DFT results

## TaRuRhCu (space group Pmmm)
PBEsol results
N(E) within ~0.2 eV of EF: 0.915 states/eV per atom
Fermi-surface average of vF: 2.762 10⁵ m/s
arithmetic mean of the Voigt and Reuss shear moduli: 109.3 GPa
Hill-averaged Young's modulus: 287.7 GPa
directionally averaged bare plasma frequency: 4.411 eV
direction-averaged resistivity scaling figure of merit (ρ0λ): 9.043 10⁻¹⁶ Ω m²

## AlRuGa (space group Pmmm)
LAK results
N(E) within ~0.2 eV of EF: 0.343 states/eV per atom
Fermi-surface average of vF: 8.372 10⁵ m/s